We ran vdW-DF on IrRh (space group R-3m) and found that its DOS near EF (about ±0.4 eV) is 1.188 states/eV per atom.

We ran DFT (LDA) on a Ta_W center (site 1 of 4) in triclinic W4STe7 (space group P1) (1 in every 8 substituted) and found that its computed widest DOS gap near the Fermi level EF is 0.543 eV and its computed HOMO-LUMO energy gap ΔEHL is 0.000 eV.

We ran DFT-HSE06 on a (10-10) slab of hexagonal Y3FeAl3Sn2 (space group P-62m) (18.6-Å-thick slab) and found that its electron work function is 3.30 eV.

When a (11-20) slab of rhombohedral Al2B3P4As (space group R3m) (3.5-Å-thick slab) is calculated with r²SCAN+D4, the EA is 4.43 eV.

When a 2D slab of ScSb3Se4Te2 is calculated with DFT-HSE06 (remark: doubtful), the EA is 4.65 eV.

When bismuthinite (Bi2S3) is calculated with HSE06+D3, the computed VBM–CBM gap is 2.12 eV. In the lab, Bi2S3 (Pnma) shows a band gap of 1.25 eV (orthorhombic).

When a Cu_Si center in pyrochlore-type In2Si2O7 (1 in every 8 substituted) is calculated with AM05, the net spin magnetization integrated over the cell is 1 μ_B and the highest spin moment of any atom is 0.411 μ_B.

We ran HSE06+D3(BJ) on an Al_Sn center in trigonal HfSnS4 (space group P-3m1) (doped with 25% aluminum) (remark: doubtful) and found that its net spin magnetization integrated over the cell is 0.125 μ_B and its highest spin moment of any atom is 0.045 μ_B.

When an Al_Si center (site 1 of 6) in triclinic SnSi6C4Ge3 (space group P1) (1 in every 18 substituted) is calculated with DFT (LDA), the DOS near EF (about ±0.4 eV) is 0.116 states/eV per atom.

When a (110) slab of half-Heusler VRuSb (12.7-Å-thick slab) is calculated with MVS, the EA is 4.34 eV.

We ran DFT-r2SCAN on a Br_Se center in orthorhombic Cs2Pt3Se4 (space group Fmmm) (1 in every 16 substituted) and found that its a is 6.669 Å, its b is 11.41 Å, its cell parameter along the c axis is 14.31 Å, its mean distance between the dopant and its 3 nearest neighbours is 2.926 Å and its per-atom volume change ΔV/V0 is 1.071 %.

We ran DFT-r2SCAN on the (010) surface of InGaAlP3 (space group Cc) (5.9 Å film) and found that its computed VBM–CBM gap is 1.01 eV.

We ran PBEsol+DMFT on Co substituting for Fe in FePt2Ni (space group P4/mmm) (1 in 8) and found that its largest long-lived d-shell local moment in the paramagnetic state is 2.822 μ_B and its highest instantaneous on-site magnetic moment of the d electrons is 2.986 μ_B.

When a neutral Pt-on-Zn antisite (next to 8 La) in La6PtZn5 (space group C2/m) (36-atom cell) is calculated with AM05, the DOS near EF (about ±0.4 eV) is 0.830 states/eV per atom.

We ran rVV10 on a 2D slab of trigonal Mg2Al2Se3Te2 (space group P-3m1) (1-layer) and found that its direction-averaged hole mass mh (harmonic mean) is 1.449 m_e.

When Cd2Zn2S3Se (space group R3m) is calculated with Stillinger-Weber (force field), the min. optical phonon freq. at Γ (imag. as negative) is 63.03 1/cm.